DFT results

According to HSE06 on r2SCAN geometries, β-Ga2O3:Se (C2/m) with [Se] = 3.2×10²¹ cm⁻³ (5.56% of the O sites) (periodic array of neutral dopants, site beside 3 Ga (1 of them tetrahedral), at the undoped r2SCAN lattice, no spin-orbit coupling) (remark: not checked against measurements; the valence band edge is ill-defined) has a calculated mean energy of the lowest dopant-induced gap band relative to the valence-band maximum of 0.33 eV, a calculated onset of the lowest impurity band in the gap relative to E_VBM of 0.03 eV, a calculated top of the lowest impurity-derived gap band above E_v of 0.76 eV, a percent occupancy of the lowest impurity band in the forbidden gap of 100 %, a Se-projected weight of the lowest gap impurity band of 34 % and a Se-neighbor share of the lowest in-gap impurity band of 14 %.
According to r2SCAN, Sb-doped GaN (P63mc, 2.78% of N sites substituted, 1.2×10²¹ cm⁻³) (periodic array of neutral dopants, at the undoped r2SCAN lattice, no spin-orbit coupling) (remark: not checked against measurements) has a calculated mean energy of the lowest dopant-induced gap band relative to the valence-band maximum of 0.69 eV, a calculated onset of the lowest impurity band in the gap relative to E_VBM of 0.37 eV, a calculated top of the lowest impurity-derived gap band above E_v of 1.29 eV, a percent occupancy of the lowest impurity band in the forbidden gap of 100 %, a Sb-projected weight of the lowest gap impurity band of 37 % and a Sb-neighbor share of the lowest in-gap impurity band of 18 %.